Calculated properties

When diffusion of tantalum in bulk ruthenium is calculated with DFT-PBEsol (remark: the same calculation in r2SCAN missed its lab check), the relative stability of substitutional Ta (energy above the lowest-energy Ta state there) is 0.00 eV and the energy of the Ta_Ru–v_Ru pair above the most favourable Ta configuration there is 2.92 eV.
When diffusion of Ta along the Σ9 (221)[1-10] symmetric tilt grain boundary of fcc Rh is calculated with RPBE (remark: the same calculation in r2SCAN missed its lab check), the relative stability of substitutional Ta (energy above the lowest-energy Ta state there) is 0.00 eV, the energy of the Ta_Rh–v_Rh pair above the most favourable Ta configuration there is 1.30 eV and the energy of interstitial or interstitialcy Ta above the most favourable Ta configuration there is 1.83 eV.